rhombohedral RhCo₂Al₄ in R3̄m / DFT (PBEsol) / mean atomic volume 13.2 Å^3/atom